| crystal | theory | remark | result |
|---|---|---|---|
| Re(0001) on Ca-terminated CaSnO3(010) | r2SCAN+rVV10 | this method failed a lab check: a work of adhesion's change between two substrates | ideal work of separation 1.22 J m-2; adhesion work (no more than twice the surface energy of the metal) 1.22 J m-2; equilibrium wetting angle θ_eq 128 deg |
| BaSnO3(110) covered by Ag2SO4(011) | r2SCAN+rVV10 | - | ideal work of separation 1.40 J m-2; shortest film–substrate distance 2.30 angstrom; interface dipole (ID) -0.33 eV |
| SrS(100) covered by NbRu(101) | r2SCAN+rVV10 | this method failed a lab check: work of separation | ideal work of separation 1.12 J m-2 |
| V8N(100) covered by Sb(0001) | r2SCAN+rVV10 | - | ideal work of separation 2.57 J m-2; shortest film–substrate distance 2.58 angstrom; work function of the film minus that of the substrate -0.68 eV |
| I4/mmm Pa(110) on I-42m Cu2HgSiTe4(103) | r2SCAN+rVV10 | this method failed a lab check: work of separation | ideal work of separation 1.51 J m-2 |
| Fm-3m HgF2(100) on Fm-3m SrS(100) | r2SCAN+rVV10 | - | ideal work of separation 1.40 J m-2; shortest film–substrate distance 2.31 angstrom; interface dipole (ID) 2.42 eV |
| I41/amd Sn(110) on Fm-3m NdSe(100) | r2SCAN+rVV10 | - | ideal work of separation 1.24 J m-2; shortest film–substrate distance 3.17 angstrom; work function of the film minus that of the substrate 2.00 eV |
| CdGeAs2(110) covered by InGaAs2(100) [zincblende (110)] | r2SCAN+rVV10 | - | work of separation W_sep 1.44 J m-2; shortest cross-interface distance d_min 2.42 angstrom; interfacial dipole step Δ_dip 0.12 eV |